| compound | symmetry | system | functional | remark | result |
|---|---|---|---|---|---|
| m-HfO2 | - | complex formed by interstitial oxygen and a niobium atom occupying a hafnium lattice site, charge 0, spin 1/2, about C1 symmetry, nucleus: Nb with 7 O at 1.93 to 2.33 Å, part of the defect, 3.66 Å from the atom with the most spin | PBEsol on HSE06 geometries | transition-metal guests' couplings missed their lab check; this charge is never the stable one | ⁹³Nb Fermi contact hyperfine coupling a_iso 0.22 MHz; dipolar ⁹³Nb hyperfine coupling T (A∥ = A_iso + 2T) 0.45 MHz |
| 4H-SiC | - | niobium atom occupying a silicon lattice site, 4H polytype, charge 0, spin 1/2, on the quasi-cubic site of Si, about C1 symmetry, nucleus: Nb with 4 C at 2.02 to 2.12 Å, part of the defect and with the most spin | PBEsol on HSE06 geometries | transition-metal guests' couplings missed their lab check; not fully relaxed; much of the isotropic part may be the PAW potential's error; the PAW potential put a test molecule's isotropic part far off; the orbital term is left out, and may be large | ⁹³Nb Fermi contact hyperfine coupling a_iso -60.3 MHz |
| beta-Si3N4 | P63/m | Nb on Si's site, charge 0, spin 1/2, about Cs symmetry, nucleus: Nb with 5 N at 1.94 to 2.76 Å, part of the defect and with the most spin | DD-PBE0 on HSE06 geometries | transition-metal guests' couplings missed their lab check; much of the isotropic part may be the PAW potential's error; the PAW potential put a test molecule's isotropic part far off; the orbital term is left out, and may be large | ⁹³Nb Fermi contact hyperfine coupling a_iso -178 MHz |